DFT results

Formula; Space group; Functional; Result
C12H12AgN5O5S; P-1; r2SCAN+rVV10; "average Bader volume of Ag 20.5 Å3; average Bader volume of C 9.6 Å3; average Bader volume of O 17.1 Å3; average Bader volume of N 11.2 Å3; average Bader volume of H 4.4 Å3; average Bader volume of S 24.0 Å3"
Sc3IrZn2; Cmmm; r²SCAN; "average Bader volume of Sc 11.2 Å3; average Bader volume of Ir 28.5 Å3; average Bader volume of Zn 22.2 Å3"
Ca2Ni; Cmcm; r²SCAN; "average Bader volume of Ca 27.7 Å3; average Bader volume of Ni 29.6 Å3"
Cs5TlI6; C2/m; r2SCAN+rVV10; "average Bader volume of Cs 42.0 Å3; average Bader volume of Tl 36.6 Å3; average Bader volume of I 61.9 Å3"
HgAs2; C2/m; r2SCAN+rVV10; "average Bader volume of Hg 29.1 Å3; average Bader volume of As 25.3 Å3"
C6H10CdCl4N2; P21/c; r2SCAN+rVV10; "average Bader volume of N 13.3 Å3; average Bader volume of H 4.1 Å3; average Bader volume of Cd 15.6 Å3; average Bader volume of C 10.9 Å3; average Bader volume of Cl 31.2 Å3"
Pd12Sn3As; P4/mmm; r²SCAN; "average Bader volume of Pd 15.9 Å3; average Bader volume of Sn 15.5 Å3; average Bader volume of As 15.5 Å3"
Pb2MgO5; Cmcm; r²SCAN; "average Bader volume of Pb 15.0 Å3; average Bader volume of Mg 5.0 Å3; average Bader volume of O 16.0 Å3"
Ca3CoIrO6; C2/c; r2SCAN+U; "average Bader volume of Ca 11.4 Å3; average Bader volume of Co 10.5 Å3; average Bader volume of Ir 11.4 Å3; average Bader volume of O 12.7 Å3"
Ir2HfAl; P4/mmm; r²SCAN; "average Bader volume of Ir 22.4 Å3; average Bader volume of Hf 12.0 Å3; average Bader volume of Al 4.5 Å3"
Na2Al2Se3S; C2; r2SCAN+rVV10; "average Bader volume of Na 10.4 Å3; average Bader volume of Al 5.9 Å3; average Bader volume of Se 42.4 Å3; average Bader volume of S 37.6 Å3"
CuGa2Al6; Immm; r²SCAN; "average Bader volume of Cu 28.7 Å3; average Bader volume of Ga 30.0 Å3; average Bader volume of Al 11.7 Å3"
Pd8AuSb2; Cm; r²SCAN; "average Bader volume of Pd 16.4 Å3; average Bader volume of Au 19.6 Å3; average Bader volume of Sb 17.1 Å3"
Bi6O8S; R-3; r²SCAN; "average Bader volume of Bi 22.8 Å3; average Bader volume of O 14.3 Å3; average Bader volume of S 29.4 Å3"
YPt4Ag; F-43m; r²SCAN; "average Bader volume of Y 14.0 Å3; average Bader volume of Pt 18.7 Å3; average Bader volume of Ag 17.8 Å3"
Sc4AuC3; P63/mmc; r²SCAN; "average Bader volume of Sc 9.9 Å3; average Bader volume of Au 27.4 Å3; average Bader volume of C 17.3 Å3"